First-principles data

ordered Sr₀.₅Ca₀.₅SiP₂ (I-4) was studied in r²SCAN+rVV10, where its shear modulus equals 19 GPa and its Young's modulus equals 51 GPa.
cobalt oxyhydroxide (Cm) was studied in r²SCAN+U, where its shear modulus equals 128 GPa and its Young's modulus equals 314 GPa.
La2TeF4 (R-3m) was studied in r²SCAN+U, where its shear modulus equals 42.3 GPa and its Young's modulus equals 110 GPa.
Within r²SCAN, ZrNiS₂ (P3m1) is found to have a shear modulus of 59 GPa and a Young's modulus of 153 GPa.
Within GGA-PBE, Al₅Ni₈Nb₃ (Pm-3m) is found to have a shear modulus of 48 GPa and a Young's modulus of 133 GPa.
Os₂BaGe₂ (I4/mmm) was studied in r²SCAN, where its shear modulus equals 51 GPa and its Young's modulus equals 123 GPa.
Mg₅Pb₂Se₇ (R-3m) was studied in r²SCAN+rVV10, where its shear modulus equals 38 GPa and its Young's modulus equals 95 GPa.
Within r²SCAN, RhNb (P4/mmm) is found to have a shear modulus of 81 GPa and a Young's modulus of 217 GPa.
Within r²SCAN, W₂NiO₆ (P4₂/mnm) is found to have a shear modulus of 119 GPa and a Young's modulus of 305 GPa.
A15 IrV₃ was studied in GGA-PBE, where its shear modulus equals 123.5 GPa and its Young's modulus equals 316 GPa.
Within r²SCAN, GdRu2Si2 (I4/mmm) is found to have a shear modulus of 86.8 GPa and a Young's modulus of 220 GPa.
Within r²SCAN, NbGa3 (I4/mmm) is found to have a shear modulus of 98.3 GPa and a Young's modulus of 238 GPa.
Within GGA-PBE, Y2Rh2In (P4/mbm) is found to have a shear modulus of 31.9 GPa and a Young's modulus of 86 GPa.
MgLiB (P6₃/mmc) was studied in r²SCAN, where its shear modulus equals 32 GPa and its Young's modulus equals 76 GPa.
Within r²SCAN, LiRuRhSb (P4/nmm) (no spin) is found to have a shear modulus of 89 GPa and a Young's modulus of 229 GPa.
Within r²SCAN+rVV10, Sr2Cu3O4Cl2 (I4/mmm) is found to have a shear modulus of 33 GPa and a Young's modulus of 86 GPa.